AgMg3YBaSb4 in P21/m, no. 11 (temperature: 300) was studied in Boltzmann equation in PET-MAD, on a structure that the potential relaxed and DFT didn't, where its average lattice thermal conductivity at room temperature from the Boltzmann transport equation with a machine-learned potential equals 1.40 W m⁻¹ K⁻¹, its highest principal lattice thermal conductivity at room temperature from the Peierls–Boltzmann equation with a machine-learned force field equals 1.68 W m⁻¹ K⁻¹, its MLIP-BTE phonon thermal conductivity at room temperature, minimised over all directions equals 1.23 W m⁻¹ K⁻¹, its ratio of κL along the most conductive direction to that along the least conductive at room temperature (Boltzmann transport, ML interatomic potential) equals 1.37, its orientation-averaged phonon thermal conductivity at room temperature excluding phonon-isotope scattering (BTE with MLIP force constants) equals 1.42 W m⁻¹ K⁻¹ and its mean frequency-normalised phonon linewidth at room temperature from MLIP-based Boltzmann transport equals 2.16 %. Within Boltzmann equation in PET-MAD, on a structure that the potential relaxed and DFT didn't, InHgPS in P3m1, no. 156 (temperature: 300) is found to have an average lattice thermal conductivity at room temperature from the Boltzmann transport equation with a machine-learned potential of 2.84 W m⁻¹ K⁻¹, a highest principal lattice thermal conductivity at room temperature from the Peierls–Boltzmann equation with a machine-learned force field of 3.25 W m⁻¹ K⁻¹, a MLIP-BTE phonon thermal conductivity at room temperature, minimised over all directions of 2.03 W m⁻¹ K⁻¹, a ratio of κL along the most conductive direction to that along the least conductive at room temperature (Boltzmann transport, ML interatomic potential) of 1.60, an orientation-averaged phonon thermal conductivity at room temperature excluding phonon-isotope scattering (BTE with MLIP force constants) of 2.85 W m⁻¹ K⁻¹ and a mean frequency-normalised phonon linewidth at room temperature from MLIP-based Boltzmann transport of 3.05 %.